- CdAt2 (I-42d): r2SCAN heat of formation -0.84 eV/atom
- La2PbSnO6 (R-3): PBEsol cell volume per atom 15.9 Å^3/atom
- NiPtAs4 (P2_1/c): r2SCAN average DOS within approximately ±0.4 eV of the Fermi level 0.171 states/eV per atom, excess enthalpy over a mechanical mixture of Pa-3 PtAs2 and Pa-3 NiAs2 14.59 meV/atom
- LiSn2I5 (C2): HSE06 cell volume per atom 41.0 Å^3/atom
- TiPtAl (P6_3/mmc), -1.2% uniaxial strain along [11-20]: r2SCAN (remark: without LO-TO splitting) highest optical phonon frequency at Γ 355 cm⁻¹
- LiZr3 (Cmcm): HSE06 heat of formation 0.25 eV/atom
- ScSe (P6_3/mmc): r2SCAN unit-cell edge length a 3.799 angstrom, lattice constant c 6.603 angstrom, mass density 4.987 g/cm3, average nearest-neighbour interatomic distance 2.745 angstrom, average distance d_avg from Se to the 6 nearest atoms 2.745 angstrom
- W2SnS3Se3 (Cm): r²SCAN+D3(BJ) minimum optical phonon frequency ω_min at the Γ point (imaginary modes negative) 51.18 cm⁻¹